formula & space group & system & theory & remark & result & lab value \\
\hline
RhCo$_2$Al$_3$ & P4/mmm & - & r2SCAN & - & net spin moment 0.1 μB/atom & - \\
La$_2$In & Pnma & (010) face, 8.3 Å thick film & HSE06 & - & theoretical energy band gap 0.0 eV & - \\
TiSiC2 & P3m1 & (11-20) surface, 8.1 Å film & WC & doubtful: it includes the strain energy of another functional's geometry & surface energy γ 2.2 J/m² & - \\
Nb$_5$WMn$_4$ & P4/mmm & - & PBEsol & - & N(E) within ~0.2 eV of E$_F$ 0.592 states/eV per atom & - \\
HMnCl$_3$ & P$\bar{1}$ & neutral missing chlorine atom (V$_{\mathrm{Cl}}$) (site 2 of 3), 30-atom supercell, elemental reference states & HSE06 & not the ground state; doubtful: it includes the strain energy of another functional's geometry & defect formation energy 3.8 eV & - \\
Sc6FeSe2 & P-62m & (10-10) surface, 12.7 Å film & HSE06 & - & theoretical energy band gap 0.0 eV & - \\
HfIr$_6$Si$_4$ & P$\bar{6}$m2 & neutral missing iridium atom (V$_{\mathrm{Ir}}$) (12-fold site), 33-atom supercell & PBEsol & - & N(E) within ~0.4 eV of E$_F$ 0.377 states/eV per atom & - \\
Nb$_2$Te$_3$ & P2$_1$/m & - & MS0 & doubtful: it includes the strain energy of another functional's geometry & heat of formation -0.5 eV per atom & - \\
lutetium oxyselenide & P6$_3$/mmc & (11$\bar{2}$0) face, 5.6 Å thick film & r2SCAN+D3(BJ) & - & E$_{vac}$ − E$_{CBM}$ 2.8 eV & - \\
ordered TiMoS$_{3.5}$Te$_{0.5}$ & P3m1 & neutral tellurium on the sulfur site (Te$_{\mathrm{S}}$) (site 6 of 7), 36-atom supercell, elemental reference states & r2SCAN+D3(BJ) & - & defect formation energy 1.2 eV & - \\
ringwoodite (dimagnesium silicate) & - & lutetium-on-magnesium substitution (Lu$_{\mathrm{Mg}}$), 1 in every 8 substituted & HISS & - & theoretical largest eigenvalue gap in the neighborhood of the Fermi level 5.480 eV; theoretical energy separation between the highest filled and lowest empty states 1.184 eV; net magnetic moment of the simulation cell (spin only) 1 μ_B & undoped Mg2SiO4 (forsterite, olivine, Pnma): band gap = 8.8 eV (approximate) \\
Sc$_3$Pt$_2$Ga$_3$ & P$\bar{6}$2m & (10$\bar{1}$0) face, 6.1 Å thick film & HSE12 & doubtful & N(E) within ~0.2 eV of E$_F$ 0.479 states/eV per atom & - \\
USAs & P4/nmm & neutral arsenic on the sulfur site (As$_{\mathrm{S}}$), 24-atom supercell & r2SCAN & - & N(E) within ~0.4 eV of E$_F$ 0.875 states/eV per atom; degree of spin polarisation around E$_F$ 82.05 %; net magnetic moment of the simulation cell (spin only) 20.61 μ_B; maximum site-projected spin moment 2.355 μ_B & - \\
TiRhPtZn & I$\bar{4}$m2 & - & PBEsol & - & cell volume per atom 14 Å³/atom & - \\
YRhBi2 & P4/nmm & - & HISS & - & N(E) within ~0.4 eV of E$_F$ 0.517 states/eV per atom & - \\
ordered Cs$_{0.5}$Rb$_{1.5}$CdSnTe$_4$ & P222 & - & HSE06 & - & ρ$_{calc}$ 5.034 g/cc; mean nearest-neighbour distance 3.032 Å; unit-cell parameter a 7.516 Å; lattice parameter b 9.049 Å; unit cell dimension c 9.081 Å; avg. distance from Rb to its 10 NNs 3.842 Å & - \\
CuZn3InS5 & P1 & Si substituting for In (site 1 of 2), 1 in 4 & HSE06 & - & substitution energy E$_{sub}$ 2.0 eV & - \\
Ir$_7$Co & Fm$\bar{3}$m & copper-on-cobalt substitution (Cu$_{\mathrm{Co}}$), 1 in every 4 substituted & r2SCAN & doubtful & net magnetic moment of the simulation cell (spin only) 11.72 μ_B & - \\
YZr$_4$N$_4$ & I4/m & - & PET-OMAD-S (machine-learned potential) & - & Voigt–Reuss–Hill shear modulus 120.6 GPa; Hill Young's modulus E$_H$ 298.5 GPa; elastic stiffness coefficient c$_{11}$ 369.5 GPa; elastic stiffness coefficient c$_{12}$ 109.6 GPa; elastic stiffness coefficient c$_{13}$ 77.36 GPa; elastic stiffness coefficient c$_{33}$ 441.4 GPa & - \\
SnGe$_2$Si$_4$ & R3m & neutral missing silicon atom (V$_{\mathrm{Si}}$) (site 2 of 8), 42-atom supercell, elemental reference states & PET-MAD-S 1.6 (machine-learned potential) & - & defect formation energy 1.3 eV & - \\
Ni$_2$GeS$_4$ & Fd$\bar{3}$m & - & PET-OMat-S (machine-learned potential) & - & heat of formation -0.3 eV per atom & - \\
Ca$_2$Ni$_2$Zn & Immm & - & r2SCAN-L & doubtful: it includes the strain energy of another functional's geometry & heat of formation -0.2 eV per atom & - \\
Pd$_3$CuSe$_6$ & R3 & iron-on-palladium substitution (Fe$_{\mathrm{Pd}}$) (site 1 of 3), 1 in every 12 substituted & r2SCAN+rVV10 & - & N(E) within ~0.4 eV of E$_F$ 0.452 states/eV per atom & - \\
Cs$_2$YbBr$_3$Cl & Immm & - & r2SCAN & - & ρ$_{calc}$ 4.370 g/cc; mean nearest-neighbour distance 3.017 Å; unit-cell parameter a 5.333 Å; lattice parameter b 5.611 Å; unit cell dimension c 18.13 Å; mean nearest-neighbor distance d$_{NN}$(Cl) 2.667 Å & - \\
TiMnRh$_2$ & P4/mmm & neutral missing titanium atom (V$_{\mathrm{Ti}}$), 32-atom supercell & r2SCAN+rVV10 & - & N(E) within ~0.4 eV of E$_F$ 0.380 states/eV per atom; degree of spin polarisation around E$_F$ 33.57 %; net magnetic moment of the simulation cell (spin only) 38.23 μ_B; maximum site-projected spin moment 4.154 μ_B & - \\
beryllium selenide & P$\bar{3}$m1 & - & HSE06+BSE & - & n at 589 nm including e–h interaction 2.517 & - \\
CaGa$_3$Al & I4mm & neutral missing aluminum atom (V$_{\mathrm{Al}}$), 25-atom supercell & r2SCAN & - & average displacement of first-nearest-neighbor atoms away from the defect site -0.290 Å; maximum host-atom displacement 0.311 Å & - \\
Ca$_7$Mg$_2$N$_6$ & C2/m & phosphorus-on-nitrogen substitution (P$_{\mathrm{N}}$) (5-fold site), 1 in every 12 substituted & HSE06 & - & unit-cell parameter a 6.242 Å; lattice parameter b 12.73 Å; unit cell dimension c 6.456 Å; average of the 5 shortest interatomic distances from the doping site 2.688 Å; relative variation of the volume per atom 4.942 % & - \\
Zr$_3$TiN & R$\bar{3}$m & - & LDA & - & N(E) within ~0.4 eV of E$_F$ 0.947 states/eV per atom & - \\
Sc6Si2C & Fm-3m & (111) surface, 15.0 Å film & PBEsol & - & workfunction 3.7 eV & - \\
TaCrGaC & P-3m1 & Ge substituting for C (next to 6 Cr), 1 in 8 & HSE06 & doubtful: the cells may be in different spin or electronic states, so their differences needn't come from the stated change & substitution energy E$_{sub}$ -4.3 eV & - \\
BiInTeS$_2$ & Pm & - & rVV10 & - & compression modulus 34 GPa & - \\